Relaxed structures from a DFT study of the reaction Ge-S + HBr → Ge-Br + H-S of one molecule with one Ge-S bond in amorphous GeS2

They can include metastable forms, forms that only their symmetry keeps from distorting, and reference structures, such as a clean host or a free molecule. Many lattices were held, and may come from another functional. Learned potentials proposed many of the starting structures, and made any amorphous part.

A cell of the film with the gas or its products, at a minimum along the reaction's path (1 Br, 34 Ge, 1 H and 68 S atoms), relaxed in r2SCAN+rVV10:
104
Lattice="14.2272 -0.506 -0.2694 -0.4962 14.2241 -0.0402 -0.2698 -0.0432 13.937" pbc="T T T"
S 2.989 6.714 -0.073
Ge 9.864 1.506 0.165
Ge 12.72 3.222 0.243
Ge 6.812 1.423 0.333
Ge 2.578 8.858 0.38
S 8.588 10.042 0.67
S 13.519 1.206 0.787
S 4.701 1.526 0.931
S 8.627 6.246 1.081
S 12.614 11.905 1.146
S -0.173 5.407 1.201
S 11.667 8.492 1.301
S 10.852 3.247 1.433
Ge 10.959 6.031 1.471
S 5.78 8.091 1.534
S 5.604 11.85 1.691
Ge 8.001 8.183 1.83
Ge 0.589 11.6 1.791
S 8.271 1.04 1.872
S 5.409 4.951 1.996
S 2.814 9.415 2.537
Ge 4.98 9.862 2.548
S 2.279 2.797 2.609
Ge 4.494 3.028 2.576
Ge 12.169 10.326 2.588
S -0.095 10.252 3.606
Br 1.281 13.619 3.6
S 1.992 6.306 3.698
S 11.389 6.156 3.789
Ge 6.05 12.244 3.822
S 12.096 0.11 4.006
S 13.568 3.401 3.955
S 8.349 8.42 4.01
S 8.192 12.733 4.03
Ge 6.166 4.902 4.116
Ge 1.557 4.176 4.193
S 10.678 10.69 4.195
S 8.344 4.639 4.405
S 5.438 2.847 4.578
S 4.767 13.883 4.561
Ge 9.445 6.58 4.653
S 5.502 10.258 4.674
H 0.441 13.063 4.692
Ge 11.449 12.491 5.235
Ge 13.101 1.677 5.287
S 5.368 6.57 5.379
Ge 3.176 6.203 5.584
S 8.302 1.294 6.115
S 13.47 11.976 6.084
S 2.526 4.146 6.206
Ge 8.193 13.314 6.163
S 0.74 1.413 6.552
S 11.494 2.352 6.66
Ge 4.86 13.402 6.721
S 9.474 7.352 6.784
S 13.014 5.824 6.921
S 2.454 7.829 6.944
S 2.98 12.249 6.956
S 10.153 12.74 7.056
S 6.66 12.217 7.348
S 6.953 4.046 7.618
S -0.595 14.127 7.602
Ge 7.173 1.858 7.928
Ge 12.415 3.924 7.943
Ge 11.199 6.605 7.963
S 5.12 0.96 8.05
S 5.689 8.362 8.278
Ge 3.728 7.463 8.727
S 10.716 4.735 9.133
S 3.77 5.269 9.088
S 0.79 11.006 9.166
Ge 2.684 12.183 9.152
S -0.158 3.401 9.308
S 11.99 8.261 9.276
S 8.571 9.29 9.39
Ge 5.873 4.644 9.482
S 8.448 1.397 9.73
S 2.624 -0.083 10.106
Ge 6.879 8.047 10.124
S 4.588 11.52 10.126
S 2.63 8.339 10.459
S 7.299 5.902 10.648
S 5.169 2.918 10.726
Ge 10.326 8.776 10.661
S 13.409 -0.136 11.17
S 0.308 11.155 11.153
Ge 6.987 1.804 11.334
Ge 4.1 9.729 11.345
Ge -0.348 4.116 11.388
S -0.092 6.312 11.418
Ge 0.557 13.364 11.441
S 11.882 3.16 12.025
S 6.022 8.86 12.005
S 10.944 10.462 12.013
S 9.735 7.339 12.268
S 6.398 0.001 12.485
S 1.321 3.157 12.51
S 7.733 3.017 13.111
Ge 0.219 1.312 13.184
S 3.297 10.515 13.265
Ge 0.497 6.615 13.525
S 1.184 13.899 13.532
Ge 10.075 9.139 13.585
S 0.126 8.798 13.877

A cell of the film with the gas or its products, at a minimum along the reaction's path (1 Br, 34 Ge, 1 H and 68 S atoms), relaxed in r2SCAN+rVV10:
104
Lattice="14.2272 -0.506 -0.2694 -0.4962 14.2241 -0.0402 -0.2698 -0.0432 13.937" pbc="T T T"
Ge 9.885 1.55 0.164
Ge 12.771 3.237 0.227
Ge 2.565 8.903 0.338
Ge 6.834 1.438 0.38
S 8.6 10.075 0.699
S 13.526 1.215 0.831
S 4.73 1.502 0.999
S -0.072 5.383 1.149
S 8.665 6.274 1.124
S 12.516 12.102 1.167
S 10.896 3.315 1.405
S 11.699 8.589 1.353
Ge 0.597 11.88 1.406
Ge 11.002 6.065 1.507
S 5.796 8.108 1.544
S 5.624 11.883 1.677
S 8.326 1.089 1.896
Ge 8.015 8.212 1.862
S 5.417 4.942 2.025
S 2.801 9.515 2.468
Ge 4.979 9.898 2.517
Ge 12.122 10.481 2.548
Ge 4.508 3.019 2.634
S 2.299 2.751 2.707
Br 1.438 13.393 3.07
S -0.152 10.15 3.562
S 2.025 6.33 3.696
S 11.407 6.182 3.82
Ge 5.995 12.285 3.822
S 13.584 3.425 3.934
S 12.05 0.136 4.025
S 8.355 8.454 4.044
Ge 6.182 4.926 4.144
S 8.138 12.763 4.052
Ge 1.571 4.205 4.211
S 10.694 10.759 4.209
S 8.362 4.675 4.447
H 0.128 11.201 4.365
S 4.689 13.92 4.541
S 5.464 2.876 4.633
Ge 9.463 6.616 4.681
S 5.449 10.291 4.656
Ge 13.138 1.683 5.254
Ge 11.401 12.564 5.308
S 5.384 6.604 5.388
Ge 3.194 6.231 5.593
S 8.265 1.345 6.139
S 2.517 4.194 6.236
Ge 8.12 13.36 6.179
S 13.321 11.992 6.276
S 0.777 1.349 6.446
S 11.533 2.359 6.636
Ge 4.795 13.47 6.706
S 9.539 7.397 6.808
S 2.899 12.35 6.947
S 13.069 5.823 6.968
S 2.488 7.864 6.955
S 10.05 12.765 7.091
S 6.573 12.266 7.344
S -0.141 -0.009 7.677
S 6.965 4.094 7.686
Ge 12.443 3.907 7.945
S 5.072 1.024 8.05
Ge 7.138 1.896 7.954
Ge 11.24 6.599 7.992
S 5.727 8.353 8.303
Ge 3.75 7.478 8.741
S 10.737 4.716 9.129
S 3.767 5.288 9.129
S 0.798 10.988 9.124
Ge 2.664 12.208 9.142
S -0.147 3.32 9.284
S 12.025 8.239 9.333
S 8.603 9.282 9.421
Ge 5.867 4.669 9.544
S 8.413 1.386 9.745
S 4.591 11.553 10.072
S 2.566 -0.09 10.152
Ge 6.895 8.067 10.167
S 2.652 8.37 10.461
S 7.268 5.928 10.745
Ge 10.356 8.785 10.699
S 5.16 2.934 10.778
S 0.239 11.108 11.092
S 13.334 -0.195 11.232
S 0.066 6.216 11.344
Ge 4.107 9.785 11.326
Ge 6.981 1.811 11.368
Ge -0.277 4.035 11.365
Ge 0.481 13.307 11.422
S 11.941 3.149 12.01
S 6.033 8.949 12.016
S 10.958 10.498 12.031
S 9.772 7.371 12.331
S 6.421 0.009 12.535
S 1.36 3.026 12.496
S 7.738 3.036 13.134
Ge 0.183 1.254 13.222
S 3.267 10.576 13.224
Ge 0.58 6.592 13.46
S 1.138 13.791 13.539
Ge 10.099 9.192 13.618
S 2.792 6.726 13.838
S 0.118 8.748 13.821

A cell of the film after the reaction (1 Br, 34 Ge, 1 H and 68 S atoms), relaxed in r2SCAN+rVV10:
104
Lattice="14.2272 -0.506 -0.2694 -0.4962 14.2241 -0.0402 -0.2698 -0.0432 13.937" pbc="T T T"
Ge 9.872 1.557 0.15
Ge 12.768 3.23 0.231
Ge 2.571 8.888 0.348
Ge 6.821 1.427 0.37
S 8.599 10.076 0.707
S 13.533 1.213 0.832
S 4.722 1.494 1.005
S 8.662 6.274 1.117
S -0.088 5.385 1.161
S 12.518 12.096 1.185
S 11.693 8.584 1.34
S 10.889 3.309 1.405
Ge 10.997 6.056 1.5
S 5.798 8.107 1.549
Ge 0.602 11.852 1.466
S 5.622 11.878 1.679
S 8.319 1.067 1.878
Ge 8.016 8.209 1.866
S 5.418 4.937 2.024
S 2.805 9.497 2.48
Ge 4.981 9.895 2.527
Ge 12.104 10.469 2.547
Ge 4.51 3.015 2.636
S 2.299 2.75 2.704
Br 1.439 13.388 3.112
S -0.154 10.156 3.558
S 2.022 6.328 3.694
S 11.404 6.18 3.814
Ge 6.006 12.286 3.82
S 13.582 3.422 3.931
S 12.05 0.133 4.024
S 8.357 8.448 4.047
Ge 6.178 4.924 4.144
S 8.149 12.761 4.053
Ge 1.569 4.203 4.208
S 10.701 10.74 4.23
S 8.359 4.668 4.439
H 0.093 11.195 4.387
S 4.705 13.923 4.542
S 5.459 2.876 4.637
Ge 9.461 6.607 4.682
S 5.459 10.293 4.663
Ge 13.137 1.683 5.252
Ge 11.41 12.56 5.307
S 5.38 6.605 5.386
Ge 3.188 6.234 5.593
S 8.277 1.344 6.135
S 2.511 4.196 6.236
Ge 8.131 13.359 6.181
S 13.332 11.987 6.269
S 0.781 1.356 6.443
S 11.535 2.359 6.638
Ge 4.806 13.469 6.706
S 9.531 7.381 6.812
S 2.482 7.873 6.948
S 2.913 12.341 6.944
S 13.067 5.824 6.968
S 10.063 12.764 7.092
S 6.585 12.267 7.348
S -0.127 -0.012 7.667
S 6.966 4.096 7.666
Ge 7.144 1.899 7.945
Ge 12.447 3.905 7.946
S 5.079 1.026 8.043
Ge 11.238 6.595 7.997
S 5.717 8.374 8.292
Ge 3.746 7.491 8.735
S 10.742 4.712 9.135
S 3.769 5.3 9.113
S 0.799 10.997 9.132
Ge 2.669 12.212 9.139
S -0.14 3.328 9.287
S 12.02 8.243 9.331
S 8.6 9.294 9.406
Ge 5.87 4.678 9.521
S 8.413 1.404 9.744
S 2.577 -0.081 10.139
Ge 6.892 8.077 10.15
S 4.59 11.558 10.085
S 2.65 8.374 10.462
S 7.276 5.936 10.714
Ge 10.346 8.794 10.69
S 5.152 2.945 10.753
S 0.267 11.118 11.108
S 13.355 -0.183 11.229
Ge 4.108 9.784 11.332
Ge 6.966 1.821 11.357
Ge -0.281 4.041 11.369
S 0.041 6.226 11.359
Ge 0.504 13.32 11.429
S 11.939 3.141 12.013
S 6.037 8.944 12.009
S 10.947 10.505 12.024
S 9.756 7.378 12.319
S 6.394 0.016 12.513
S 1.362 3.047 12.503
S 7.716 3.038 13.134
Ge 0.2 1.261 13.225
S 3.276 10.562 13.239
Ge 0.571 6.589 13.473
S 1.159 13.809 13.54
Ge 10.088 9.195 13.609
S 2.785 6.71 13.844
S 0.123 8.746 13.839

A cell of the film with the gas or its products, at a minimum along the reaction's path (1 Br, 34 Ge, 1 H and 68 S atoms), relaxed in r2SCAN+rVV10:
104
Lattice="14.2272 -0.506 -0.2694 -0.4962 14.2241 -0.0402 -0.2698 -0.0432 13.937" pbc="T T T"
Ge 9.842 1.62 0.029
Ge 12.761 3.229 0.186
Ge 2.497 8.914 0.192
Ge 6.807 1.456 0.298
S 8.52 10.026 0.625
Br 10.719 12.925 0.72
S 13.587 1.235 0.787
S 4.713 1.464 0.957
H 9.647 12.002 1.039
S -0.106 5.41 1.103
S 8.653 6.299 1.095
S 11.813 8.649 1.262
S 10.891 3.299 1.368
Ge 11.012 6.103 1.475
S 5.723 8.087 1.528
S 5.542 11.85 1.619
S 8.326 1.077 1.778
Ge 7.954 8.198 1.863
S 5.382 4.897 1.984
S -0.28 12.182 2.257
S 2.685 9.46 2.378
Ge 4.886 9.881 2.478
Ge 4.508 2.961 2.604
S 2.304 2.626 2.73
Ge 12.574 10.184 2.818
S 2.069 6.238 3.617
S 11.393 6.231 3.791
Ge 1.207 11.308 3.833
Ge 5.962 12.255 3.757
S 13.589 3.436 3.92
S 10.732 10.863 3.864
S 12.044 0.174 3.974
S 8.328 8.481 4.026
S 8.112 12.712 3.959
Ge 6.18 4.892 4.093
Ge 1.58 4.136 4.188
S 8.367 4.68 4.372
S -0.268 9.571 4.374
S 4.644 13.882 4.465
S 5.492 2.834 4.59
Ge 9.441 6.634 4.648
S 5.367 10.275 4.608
Ge 13.109 1.696 5.234
Ge 11.437 12.524 5.157
S 5.388 6.566 5.347
Ge 3.197 6.191 5.539
S 8.29 1.294 6.069
S 13.377 11.956 6.107
Ge 8.145 13.307 6.097
S 2.523 4.164 6.216
S 0.746 1.353 6.424
S 11.508 2.388 6.611
Ge 4.802 13.443 6.641
S 9.5 7.392 6.783
S 13.049 5.851 6.932
S 2.481 7.86 6.854
S 2.918 12.309 6.903
S 10.084 12.676 6.958
S 6.583 12.224 7.253
S 13.572 13.644 7.269
S 6.968 4.065 7.579
Ge 7.163 1.87 7.884
Ge 12.434 3.932 7.916
S 5.098 0.992 7.984
Ge 11.222 6.621 7.962
S 5.716 8.393 8.23
Ge 3.74 7.507 8.652
S 3.778 5.321 9.048
S 10.732 4.742 9.109
S 0.783 11.031 9.087
Ge 2.663 12.227 9.101
S -0.155 3.335 9.237
S 12.003 8.275 9.292
Ge 5.873 4.666 9.433
S 8.585 9.297 9.396
S 8.418 1.424 9.705
S 4.59 11.566 10.041
S 2.591 -0.057 10.067
Ge 6.876 8.058 10.093
S 2.617 8.397 10.358
S 5.121 2.928 10.631
S 7.302 5.916 10.614
Ge 10.342 8.803 10.675
S 0.253 11.167 11.061
S 13.395 -0.128 11.178
Ge 4.091 9.778 11.248
Ge 6.942 1.852 11.297
Ge -0.283 4.045 11.321
S -0.007 6.236 11.282
Ge 0.537 13.363 11.404
S 11.943 3.123 11.966
S 5.977 8.872 11.956
S 10.888 10.55 11.982
S 9.794 7.395 12.322
S 6.401 0.036 12.447
S 1.381 3.103 12.461
S 7.604 3.118 13.069
Ge 0.263 1.28 13.18
S 3.265 10.575 13.158
Ge 0.519 6.603 13.392
S 1.186 13.831 13.495
Ge 10.11 9.228 13.603
S 0.068 8.775 13.674
S 2.738 6.735 13.768
